Simulation summary

cyclo[C(CHCH)CHCHCHCHCH]* + * → cyclo[C(CHC)CHCHCHCHCH]* + H* over Mo(111) by harmonic transition-state theory on rev-vdW-DF2 (remark: this method missed its lab check on barriers) -> lg(k_fwd/s⁻¹) at 200 °C 9.1, lg(k_fwd/s⁻¹) at 300 °C 9.8, lg(k_fwd/s⁻¹) at 400 °C 10.3, log10 of the reverse rate coefficient in s⁻¹ per surface site at 300 °C, for unit coverages of the reacting species 4.4
surface reaction CH3C(CH)CHC(CH3)CH2O(ads) + O(ads) → CH3C(C)CHC(CH3)CH2O(ads) + OH(ads) on Ru(0001) by harmonic transition-state theory on RPBE//rev-vdW-DF2 -> log10 of the forward rate constant in s⁻¹ at 200 °C, per site at unit coverages -0.7, log10 of the forward rate constant in s⁻¹ at 300 °C, per site at unit coverages 1.8, log10 of the forward rate constant in s⁻¹ at 400 °C, per site at unit coverages 3.6, log10 of the reverse rate coefficient in s⁻¹ per surface site at 300 °C, for unit coverages of the reacting species 3.9
Cl loss from SiCl3F* to give SiCl2F* and Cl* on Si-terminated C49-TiSi2(021) (a axis shortest, b axis longest) by harmonic transition-state theory on RPBE//rev-vdW-DF2 (remark: the saddle is mainly another motion than the bond's breaking; the reactant is unbound in this method, so this means little) -> lg(k_fwd/s⁻¹) at 200 °C 2.9, lg(k_fwd/s⁻¹) at 300 °C 4.5, lg(k_fwd/s⁻¹) at 400 °C 5.7
surface reaction WBr5(ads) + Zn(ads) → WBr4(ads) + ZnBr(ads) on W(110) by harmonic transition-state theory on optB88-vdW//rev-vdW-DF2 (remark: the same calculation in rev-vdW-DF2 missed its lab check on barriers; only an estimate, as no saddle converged) -> log10 of the forward rate constant in s⁻¹ at 200 °C, per site at unit coverages 10.4, log10 of the forward rate constant in s⁻¹ at 300 °C, per site at unit coverages 10.7, log10 of the forward rate constant in s⁻¹ at 400 °C, per site at unit coverages 11.0, log10 of the reverse rate coefficient in s⁻¹ per surface site at 300 °C, for unit coverages of the reacting species 4.7
the reaction Rh(cod)(Cp)* + O* → Rh(cyclo[CCHCHCHCH])(cod)* + OH* on Rh(111) precovered with 5.1 O per nm², 1.57 nm² cell, cod: 1,5-cyclooctadiene by harmonic transition-state theory on optB88-vdW//rev-vdW-DF2 (remark: the same calculation in rev-vdW-DF2 missed its lab check on clean surfaces' barriers; the barrier may be too high, as the path starts above the reactants' lowest state; a lower path, on which other bonds change too, may exist; may be too fast, as any rise to the separated fragments isn't counted) -> log10 of the forward rate constant in s⁻¹ at 200 °C, per site at unit coverages 1.3, log10 of the forward rate constant in s⁻¹ at 300 °C, per site at unit coverages 3.3, log10 of the forward rate constant in s⁻¹ at 400 °C, per site at unit coverages 4.7
the reaction SiCl* → Cl* + Si* on Si-terminated hexagonal MoSi2(10-11) by harmonic transition-state theory on rev-vdW-DF2 (remark: this method missed its lab check on barriers) -> lg(k_fwd/s⁻¹) at 200 °C 5.3, lg(k_fwd/s⁻¹) at 300 °C 6.5, lg(k_fwd/s⁻¹) at 400 °C 7.4, log10 of the reverse rate coefficient in s⁻¹ per surface site at 300 °C, for unit coverages of the reacting species 5.3
the reaction Ir(CH2CHCHCH2)(Cp)* → Ir(CH2CHCHCH2)* + (Cp)* on Ir(211) by harmonic transition-state theory on rev-vdW-DF2 (remark: this method missed its lab check on barriers; the saddle has no imaginary mode on a rigid slab; the barrier may be far too high, as the path may not begin at the reactant's lowest pose; DFT didn't follow the whole path) -> lg(k_fwd/s⁻¹) at 200 °C 3.8, lg(k_fwd/s⁻¹) at 300 °C 5.4, lg(k_fwd/s⁻¹) at 400 °C 6.5, log10 of the reverse rate coefficient in s⁻¹ per surface site at 300 °C, for unit coverages of the reacting species -10.8, log10 of the probability of reaction per surface impingement from the gas at 300 °C 0.0
dissociation of Ta(NH)F2* into TaNF2* and H* on N-terminated ε-TaN(10-11) by harmonic transition-state theory on RPBE//rev-vdW-DF2 -> lg(k_fwd/s⁻¹) at 200 °C 3.8, lg(k_fwd/s⁻¹) at 300 °C 5.5, lg(k_fwd/s⁻¹) at 400 °C 6.6, log10 of the reverse rate coefficient in s⁻¹ per surface site at 300 °C, for unit coverages of the reacting species -0.9